| crystal | space group | case | method | result |
|---|---|---|---|---|
| TaCr2Mn | F-43m, #216 | +2.4% biaxial strain in the (111) plane | DFT-PBEsol | density of states within about 0.2 eV of the Fermi energy 0.679 states/eV per atom; average Fermi velocity 2.313 10⁵ m/s; energy relative to the unstrained structure 15.30 meV/atom; average in-plane stress (σxx + σyy)/2 (tensile > 0) 8.021 GPa |
| ZrCuPdAl | F-43m, #216 | on the lattice of ZrIrPdAl | DFT-PBEsol | density of states within about 0.2 eV of the Fermi energy 0.415 states/eV per atom; average Fermi velocity 4.398 10⁵ m/s; free-carrier plasma energy averaged over all directions 3.720 eV; ρ0λ averaged over transport directions 17.23 10⁻¹⁶ Ω m² |
| PbSc2RuO6 | R3, #146 | - | DFT (LDA) | density of states within about 0.2 eV of the Fermi energy 0.503 states/eV per atom; spin polarization around the Fermi energy -89.20 %; highest spin magnetic moment among all atomic sites 1.369 μ_B |
| Cu3Ni | Fm-3m, #225 | - | DFT-PBEsol | density of states within about 0.2 eV of the Fermi energy 0.407 states/eV per atom; average Fermi velocity 5.947 10⁵ m/s |
| TaNb3C4 | Pm-3m, #221 | - | r2SCAN+SOC | density of states within about 0.2 eV of the Fermi energy 0.347 states/eV per atom |
| MnP-type cobalt monophosphide | - | - | DFT-HSE06 | density of states within about 0.2 eV of the Fermi energy 0.312 states/eV per atom |
| YScPd2 | Fm-3m | on the lattice of YScCu2 | DFT-r2SCAN | density of states within about 0.2 eV of the Fermi energy 0.585 states/eV per atom; average Fermi velocity 6.724 10⁵ m/s; free-carrier plasma energy averaged over all directions 6.665 eV; ρ0λ averaged over transport directions 8.361 10⁻¹⁶ Ω m² |
| TaRhNiCu | I-4m2, #119 | - | DFT-HSE06 | density of states within about 0.2 eV of the Fermi energy 0.366 states/eV per atom; average Fermi velocity 5.954 10⁵ m/s |
| YPd2Al | P63/mmc, #194 | - | DFT-r2SCAN | density of states within about 0.2 eV of the Fermi energy 0.548 states/eV per atom |
| Ru5Cu3 | P-6m2, #187 | - | HSEsol | density of states within about 0.2 eV of the Fermi energy 0.539 states/eV per atom |
| Zr4AuInN2 | P-6m2, #187 | - | r2SCAN+SOC | density of states within about 0.2 eV of the Fermi energy 0.408 states/eV per atom |
| NbVTa2 | Fm-3m, #225 | - | DFT-HSE06 | density of states within about 0.2 eV of the Fermi energy 1.206 states/eV per atom; average Fermi velocity 5.556 10⁵ m/s |